Simulation summary

According to r2SCAN+rVV10, the magnesium zinc sulfide Mg2ZnS3 (Cc) has a binding energy of a hydrogen-like donor of 82.2 meV, an orbital radius of a hydrogen-like donor of 12.73 Å and a static permittivity that screens a point charge of 6.9.
At the r2SCAN meta-GGA level, a (010) slab of CuPSe (Pnma) shows a surface energy of 0.4 J/m2.
At the r2SCANh level, Ca8In15AsO32 (R-3m) (spin-restricted) shows a density of 5.51 g/cm³.
At the GGA-PBEsol level, MgRh3 intermetallic (Imm2) shows a density of 9.92 g/cm³, an energy above competing phases of -21 meV/atom and a states at Fermi level of 0.62 per eV per atom.